{"formula": "rhombohedral Ca2 Hg1 I4", "sg": "R-3m", "case": "two-dimensional structure, 2L", "xc": "DFT-r2SCAN", "ionization potential (IP) [eV]": 6.29}
{"formula": "monoclinic Ir1 La1 O4", "sg": "P21/c", "case": "(001) facet, 7.4 Å slab", "xc": "DFT-r2SCAN", "ionization potential (IP) [eV]": 4.51}
{"formula": "monoclinic Cl6 Mg1 Mn1 Rb1", "sg": "C2", "case": "(100) facet, 13.0 Å slab", "xc": "DFT-r2SCAN", "ionization potential (IP) [eV]": 7.20}
{"formula": "BSe", "case": "Ga substituting for B in a sheet, 1 in 32", "xc": "HISS", "ionization potential (IP) [eV]": 6.53}
{"formula": "orthorhombic Cd1 Mg1 Te3 Zn1", "sg": "Imm2", "case": "(010) facet, 11.2 Å slab", "xc": "HISS", "ionization potential (IP) [eV]": 6.16}
{"formula": "cubic Mg1 S8 V4", "sg": "F-43m", "case": "(001) facet, 9.7 Å slab", "xc": "DFT-r2SCAN", "ionization potential (IP) [eV]": 5.95}
{"formula": "orthorhombic Al3 As2 P1", "sg": "Cmc21", "case": "(100) facet, 11.9 Å slab", "xc": "DFT-PBEsol", "ionization potential (IP) [eV]": 5.54}
{"formula": "orthorhombic ordered Ba0.5Ca1.5Ge", "sg": "Pmc21", "case": "(010) facet, 9.0 Å slab", "xc": "DFT-r2SCAN", "ionization potential (IP) [eV]": 2.74}
{"formula": "monoclinic Bi1 Ga1 Se3", "sg": "P21/m", "case": "(010) facet, 11.7 Å slab", "xc": "DFT (LDA)", "ionization potential (IP) [eV]": 5.47}
{"formula": "In2AlP3", "sg": "Cmc21", "case": "(110) surface, 8.0 Å film", "xc": "HSE12", "ionization potential (IP) [eV]": 6.15}
{"formula": "Br1 Cl1 Zr1", "case": "neutral Cl-on-Br antisite in a sheet, 36-site supercell", "xc": "SCAN+rVV10", "remark": "doubtful", "ionization potential (IP) [eV]": 4.18}
{"formula": "Cd5STe4", "sg": "Cm", "case": "(010) surface, 4.5 Å film", "xc": "DFT-HSE06", "ionization potential (IP) [eV]": 5.99}
{"formula": "MgZnS2", "sg": "Pnma", "case": "(010) surface, 3.7 Å film", "xc": "r2SCAN+D3(BJ)-ATM", "remark": "doubtful: the cells may differ in a second way, such as a distortion that only some of them made, so their differences needn't come from the stated change", "ionization potential (IP) [eV]": 6.72}
{"formula": "rhombohedral ordered In0.4Ga0.6P0.2Sb0.8", "sg": "R3m", "case": "(11-20) facet, 4.3 Å slab", "xc": "HSE12s+SOC", "ionization potential (IP) [eV]": 5.37}
{"formula": "rhombohedral Ca1 Hg1 I2", "sg": "R-3m", "case": "(11-20) facet, 6.6 Å slab", "xc": "WC", "ionization potential (IP) [eV]": 4.57}
{"formula": "orthorhombic C1 Rb1", "sg": "Pnma", "case": "(010) facet, 9.4 Å slab", "xc": "DFT-r2SCAN", "ionization potential (IP) [eV]": 3.04}